Gd on the Hf sublattice at the 180° domain boundary on (110) in polar orthorhombic HfO2 (Pca2_1, No. 29), opposite tetragonal pattern on the two sides of the wall, polar layers matched, in the -1 charge state, at (0, 0, 0) of the non-polar parent cell, 73 Å² wall area per defect, oxygen crosses the cation plane during wall motion
functional: r2SCAN on r2SCAN+rVV10 geometries
remark: not checked against measurements; depends on the cell's width
E_b of the pristine domain wall (same wall area): 0.283 eV

F-decorated V_N near the interface between Al2SiO5 and GaN(0001), at a depth of 1.5 Å in GaN, measured from interface 1 between its Ga face (0001) and Al2SiO5
functional: TASK
remark: one site in one model; a metastable level in HSE06; the same calculation in HSE06 missed its lab check
+2/+1 trap level above the GaN valence band edge: 2.28 eV

elementary step BHF2* + * → BF2* + H* on Pt(111)
functional: rev-vdW-DF2
remark: this method missed its lab check; no saddle was found on the path; the top lies below the separated reactants or products
barrier along the proposed path, relative to the adsorbed reactant: -0.05 eV
E_max(proposed path) − E(gas-phase reactant): -0.14 eV

α-cristobalite SiO2(101) with 4.9 single silanols per nm², N atom (in C2H6GaN; bonded to 2 C and Ga; accepting an H bond from O) of the adsorbed product of the step O-Ga(NMe2)2* + H → O-Ga(NMe2)* + HNMe2 (earlier: Ga(NMe2)3 monomer binds at O-H and loses NMe2 as HNMe2), coverage 0.61 per nm²
functional: r2SCAN on r2SCAN+rVV10 geometries
remark: the product may have lower forms
Bader charge on N in the ground state: -1.20 e
QTAIM charge of N in the presence of the core hole, including the hole's charge: -1.17 e
ground-state local spin moment of N: 0.15 μ_B
N local magnetic moment (spin part, with core hole): 0.06 μ_B
screening electrons gained by the adsorbate with the core hole (Bader count, which overstates charge transfer): 0.22

Nb on Hf's site near the interface of monoclinic HfO2(001) on amorphous SiO2, 1.0 Å into the monoclinic HfO2 from interface 2, at a site bonded to 7 O
functional: HSE06
remark: one site in one model; this method missed its lab check
effective Hubbard correlation energy U of the defect at charge 0: 0.99 eV

bare Ge(100), with buckled dimers (p(2×2)), C atom (in C2H6N; bonded to 3 H and N; one of 2 alike) of reacted Sn(NMe2)4 (split into C6H18N3Sn (on Ge) and C2H6N (on Ge)), coverage 0.78 per nm²
functional: r2SCAN ΔSCF on r2SCAN+rVV10 geometries
remark: its lab check passed, but had no case like this; other products may be lower
E_B(C 1s) (adsorbate-free surface E_vac = 0, calibrated to one experimental line): 289.86 eV

the gas-phase ligand exchange MoF5 + SiH2I2 → MoF4I + SiH2FI
functional: r2SCAN-D4//ωB97X-D3(BJ)
remark: not checked against measurements
molar reaction enthalpy Δ_rH at T = 298 K: -62.6 kJ mol⁻¹

α-Al2O3 [R-3c], Ge on Al's site next to interstitial O, in its lowest form at each charge
functional: HSE06
remark: the pair may not be bound; not checked against measurements
thermodynamic transition level ε(+1/-1) relative to the valence band maximum at a hydrostatic volumetric strain of -1.5%: 3.749 eV
thermodynamic transition level ε(+1/-1) relative to the valence band maximum at a hydrostatic volumetric strain of +1.5%: 3.730 eV
ε(+1/-1) − E_VBM at +2% biaxial (001) strain: 3.518 eV
(+1/-1) charge transition level above the VBM at -1% strain under uniaxial stress along [100], most favorable defect orientation: 3.746 eV
(+1/-1) charge transition level above the VBM at +1% strain under uniaxial stress along [100], most favorable defect orientation: 3.704 eV

hydroxylated m-ZrO2(-111), 2.3 terminal OH, 2.3 bridging OH and 2.3 H2O nm⁻², etch step *Zr + *OH + HF(g) + H2O(g) → *Zr-F + H2O(g) + H2O(g) (HF turning OH into H2O, with H2O as the proton's relay), 1.33 nm² surface cell
functional: HSE06-D3(BJ)//r2SCAN+rVV10
remark: not checked against measurements; a better way to the gas may need less
total desorption energy of the two gaseous products: 1.80 eV

clean (111) surface of Al, reaction Br* + H* → HBr (ligand's removal by adsorbed hydrogen; following HBr → Br* + H*), 1.10 nm² surface cell
functional: rev-vdW-DF2//r2SCAN+rVV10
remark: not checked against measurements
forward barrier, highest climb from a minimum to a saddle point: 1.10 eV
reverse barrier height with respect to the products in their adsorbed state: 0.09 eV
energetic span of the reaction path, desorption included (largest rise from any state to a later one): 1.24 eV

Si(100)-(2×1), with one H on each dimer atom, etch step (*Si)2(*SiH)Si• + HBr(g) → (*Si)2(*SiH)SiBr + H(g) (the dangling bond taking Br from HBr), 1.18 nm² cell
functional: RPBE//r2SCAN+rVV10
remark: r2SCAN+rVV10 missed its lab check on barriers; semilocal DFT tends to lower or remove radicals' barriers
ΔE‡ relative to the adsorbed reactants: 0.67 eV
transition state energy E_TS referenced to the free reactants: 0.60 eV
energy barrier for the back reaction from the adsorbed product complex: 0.03 eV
overall reaction barrier, taken as the greatest climb from any state to a later one on the energy profile including desorption: 0.67 eV

reaction HCOOH* → HCO* + OH* on Ru(10-15) precovered with 2.2 tmm per nm², 1.35 nm² cell, tmm: trimethylenemethane
functional: r2SCAN+rVV10//rev-vdW-DF2
remark: the same calculation in rev-vdW-DF2 missed its lab check on clean surfaces' barriers; the layer has a lower arrangement that the search missed; counts from the reactant's rearranged layer; the search may have missed a lower arrangement of the layer
TS energy shift, covered minus clean surface, gas-referenced: 0.21 eV

IrAl [Pm-3m], V migration by the vacancy mechanism, on Ir's site, paired with a vacancy of Ir
functional: PBEsol on r2SCAN geometries
remark: the same calculation in r2SCAN missed its lab check; an upper bound
diffusion activation energy at constant vacancy concentration: 4.87 eV

rutile GeO2 [P42/mnm, No. 136], substitutional tin impurity at the germanium site paired with a missing germanium atom (Sn_Ge–V_Ge), in the energetically most favorable arrangement on its migration route
functional: HSE06
remark: a rival form or path lies close; not checked against measurements
lowest diagonal component of the elastic dipole tensor in its principal axes, for charge state -4 and a Fermi level at the valence band edge (positive if it swells the crystal): 21.7 eV
intermediate principal value of the elastic dipole tensor (positive = expansive) for charge state -4, Fermi level at the VBM: 27.2 eV
largest principal value of the elastic dipole tensor in charge state -4 with the Fermi level at the VBM (positive for lattice expansion): 33.6 eV

As vacancy plus O close to the interface between Al2O3 and the cation-terminated (001) face of In0.5Ga0.5As, 2.0 Å below interface 1 on the In0.5Ga0.5As side, top Al2O3/cation-terminated In0.5Ga0.5As(001) interface
functional: HISS
remark: one site in one model; shallow levels aren't counted; includes a wider rearrangement of the stack
thermodynamically stable charge state for all Fermi levels in the In0.5Ga0.5As gap: 1 e

IrSi [Pnma], interstitial Ta
functional: RPBE on r2SCAN geometries
remark: not checked against measurements; it pushes an atom of Ir off its site
E_sol(Ta) vs. bulk Ta: 1.89 eV